DFT results

Ru₃ZrHf₂Ge₂Si (space group Amm2) by HISS (remark: doubtful: the cell and its end members may not have kept one structure) => energy relative to the composition-weighted average of Hf₃Ru₃Ge₂Si and Zr₃Ru₃Ge₂Si in their P6̄2m forms -0.098 meV/atom
Ru₃Zr₂HfGe₂Si (space group Amm2) by DFT (PBEsol) (remark: doubtful: the cell and its end members may not have kept one structure) => energy relative to the composition-weighted average of Hf₃Ru₃Ge₂Si and Zr₃Ru₃Ge₂Si in their P6̄2m forms 0.037 meV/atom